{"compound": "Si_2Ge≡Ge• dangling bond with added F, near the SiO2/relaxed Si0.5Ge0.5(001) interface", "system": "0.6 Å into the Si0.5Ge0.5 from interface 2", "method": "hybrid DFT (HSE06)", "remark": "one site in one model; the site was built around H, so may be tight; a lower structure may be missing; not checked against measurements", "F dissociation energy to an interstitial site 8.8 Å into Si0.5Ge0.5, EF at EV of Si0.5Ge0.5 (positive if bound) [eV]": 1.49, "E_bind(F) w.r.t. F_i 8.8 Å into Si0.5Ge0.5, positive if bound, EF = E_midgap of Si0.5Ge0.5 [eV]": 1.95, "dissociation energy to interstitial F 8.8 Å inside the Si0.5Ge0.5, Fermi level at the bottom of the Si0.5Ge0.5 conduction band [eV]": 1.08}